- cubic CsRbPdBr6 in F-43m, cubic: r²SCAN density 4.453 g/cm³, mean distance to the nearest neighbour 2.776 Å, lattice constant a 10.62 Å, mean distance from Br to its nearest neighbour 2.495 Å
- monoclinic BAl2N3 in Cm, monoclinic: PBE density 3.287 g/cm³, mean distance to the nearest neighbour 1.715 Å, lattice constant a 10.87 Å, lattice constant b 2.945 Å, lattice constant c 6.947 Å, β of the conventional cell 104.0 °
- HfTi3O8 in I-42m: PBEsol density 6.185 g/cm³, mean distance to the nearest neighbour 1.900 Å, lattice constant a 4.843 Å, lattice constant c 10.31 Å, mean distance from Hf to its 4 nearest neighbours 2.072 Å, mean distance from Ti to its 4 nearest neighbours 1.895 Å
- Mg8ZnCdO10 in C2/m: PBE density 4.372 g/cm³, mean distance to the nearest neighbour 2.103 Å, lattice constant a 5.283 Å, lattice constant b 15.36 Å, lattice constant c 5.283 Å, β of the conventional cell 109.4 °
- B2 AlCo: PBEsol density 6.344 g/cm³, mean distance to the nearest neighbour 2.444 Å, mean distance from Al to its 8 nearest neighbours 2.444 Å; vs experiment: density = 6.14 g/cm³ (B2, from lattice parameters)
- tetragonal CdHgTe2 in P-4m2, tetragonal: PBEsol density 6.850 g/cm³, mean distance to the nearest neighbour 2.815 Å, mean distance from Cd to its 4 nearest neighbours 2.813 Å, mean distance from Hg to its 4 nearest neighbours 2.822 Å
- cubic In3GaP4 in P-43m, cubic: PBE density 4.470 g/cm³, mean distance to the nearest neighbour 2.478 Å, lattice constant a 5.847 Å, mean distance from In to its 4 nearest neighbours 2.570 Å, mean distance from Ga to its 4 nearest neighbours 2.422 Å
- tetragonal MgZnSi2As4 in I-4, tetragonal: PBEsol density 4.127 g/cm³, mean distance to the nearest neighbour 2.404 Å, lattice constant a 5.737 Å, lattice constant c 10.89 Å, mean distance from Zn to its 4 nearest neighbours 2.474 Å, mean distance from Mg to its 4 nearest neighbours 2.572 Å
- InGaAl2N4 in Pm: PBEsol density 5.165 g/cm³, mean distance to the nearest neighbour 1.923 Å, lattice constant a 5.223 Å, lattice constant b 3.219 Å, lattice constant c 5.633 Å, β of the conventional cell 90.21 °
- orthorhombic AuIn2Ag2 in Fmm2, orthorhombic: PBEsol density 11.01 g/cm³, mean distance to the nearest neighbour 2.855 Å
- BiSb3S4Br4 in Pm: PBE+D3(BJ) density 5.394 g/cm³, mean distance to the nearest neighbour 2.684 Å, lattice constant a 8.164 Å, lattice constant b 3.956 Å, lattice constant c 9.742 Å, β of the conventional cell 90.13 °
- orthorhombic Si2C in C2221, orthorhombic: r²SCAN density 3.062 g/cm³, mean distance to the nearest neighbour 1.929 Å, lattice constant a 7.113 Å, lattice constant b 7.280 Å, lattice constant c 5.714 Å, mean distance from Si to its 4 nearest neighbours 2.155 Å
- monoclinic Al5As2PSb2 in C2, monoclinic: PBE density 3.659 g/cm³, mean distance to the nearest neighbour 2.485 Å, lattice constant a 13.10 Å, lattice constant b 5.882 Å, lattice constant c 9.275 Å, β of the conventional cell 134.8 °
- tetragonal Pb8Se3STe4 in I4/mmm, tetragonal: r²SCAN density 7.901 g/cm³, mean distance to the nearest neighbour 3.153 Å, lattice constant a 8.979 Å, lattice constant c 12.70 Å, mean distance from Se to its 6 nearest neighbours 3.190 Å, mean distance from S to its 6 nearest neighbours 3.130 Å
- orthorhombic KSn2SiP3 in Pmc21, orthorhombic: PBE density 3.449 g/cm³, mean distance to the nearest neighbour 2.580 Å, lattice constant a 3.848 Å, lattice constant b 19.77 Å, lattice constant c 10.06 Å, mean distance from Sn to its 3 nearest neighbours 2.604 Å
- tetragonal BaSr2Sc2S6 in I4mm, tetragonal: PBEsol density 3.532 g/cm³, mean distance to the nearest neighbour 2.586 Å, lattice constant a 4.847 Å, lattice constant c 23.81 Å, mean distance from Ba to its 8 nearest neighbours 3.353 Å, mean distance from Sr to its 8 nearest neighbours 3.195 Å